Calculated properties

Task: estimate the LDA result for CrO3 in Ama2, no. 40 (uniaxially strained by -0.75% along [001]).
Answer: elastic strain energy 0.061 meV atom⁻¹ and axial stress under uniaxial loading (tensile positive) -0.125 GPa

Q: What does PET-OMAD-S (machine-learned potential) give for ordered PbS0.75Se0.25 in Pm, no. 6 (remark: doubtful)?
A: The lowest ω_opt(Γ) (< 0 if imaginary) is 27.22 cm-1.

Experimentally, InSb (cubic, F-43m) has a band gap of 0.18 eV (300 K).
Task: estimate the HSE06 result for InSb in Immm, no. 71.
Answer: theoretical band gap Eg 0.0 eV

Q: What does r2SCAN give for ordered Ni2Ge0.5Sn0.5 in P-6m2, no. 187 (under 5 GPa pressure)?
A: The cell volume per atom is 12 Å³/atom.